Computed values

Calculations on the reaction Co(acac)2* → Co(CH3C(O)CHC(CH2)O)(acac)* + H* on Al/Co-terminated CoAl(110) (acac: acetylacetonate) with r2SCAN+rVV10//rev-vdW-DF2 (remark: this method puts whole depositions too far uphill; the program warned about an electronic state; may be bound too weakly, as this method favours another spin; the slab's lower magnetic state isn't used) yield an energy of reaction with all species adsorbed separately of -0.69 eV.

Calculations on the reaction Ru(C6H6)(chd) → Ru(chd)* + C6H6* (Ru(C6H6)(chd) = (benzene)(1,3-cyclohexadiene)ruthenium) at a full inhibitor layer of bis(dimethylamino)dimethylsilane (bound by SiMe2(NMe2)2 → SiC6H17N2* + ½ H2; 1.9 per nm²) on bare ruthenium(0001) (1.57 nm² supercell) with optB88-vdW//r2SCAN+rVV10 (remark: not checked against measurements; the inhibitors move aside, over an unknown barrier) yield a reaction energy with the products still adsorbed, referenced to the separated reactants of -0.71 eV.

With optB88-vdW//rev-vdW-DF2, we obtain for the dissociation of adsorbed SiHCl into adsorbed SiH and Cl on Rh(211) (remark: not checked against measurements) an energy of reaction with all species adsorbed separately of -1.31 eV.

Calculations on the dissociation of adsorbed CH3CH2CH2CH2 into adsorbed CH3CH2CHCH2 and H on Mo(110) with rev-vdW-DF2 (remark: not checked against measurements) yield an energy of reaction with all species adsorbed separately of -0.54 eV.

Calculations on the reaction NiCl2* + Si* → NiCl* + SiCl* on Ni/Si-terminated NiSi(111) with rev-vdW-DF2 (remark: this method puts whole depositions too far uphill) yield an energy of reaction with all species adsorbed separately of -0.37 eV.

With r2SCAN+rVV10, we obtain for the reaction Si-O + H2O → Si-OH + H-O of one molecule with one Si-O bond in amorphous Zn2SiO4 (at one 1.65 Å bond picked as typical, with the attacked Si bonded to 4 O, and the leaving O to 1 Si and 2 Zn at angles of 117° and 134° to the bond) (remark: this method missed its lab check on reaction energies; a learned potential made the glass; other bonds change too; the search is unsure in glasses with a metal) an overall reaction energy from the free gas molecule and guest-free glass to the product (negative if downhill) of 0.31 eV.

Calculations on decomposition of adsorbed Zn(C2H5)F to adsorbed ZnF and adsorbed C2H5 on the Ir(111) surface with optB88-vdW//rev-vdW-DF2 (remark: this method puts whole depositions too far uphill) yield an energy of reaction with all species adsorbed separately of -0.73 eV.

Calculations on decomposition of adsorbed CCHCCHCO to adsorbed CHCCHC and adsorbed CO on the Ni(111) surface with rev-vdW-DF2 (remark: not checked against measurements) yield an energy of reaction with all species adsorbed separately of -0.75 eV.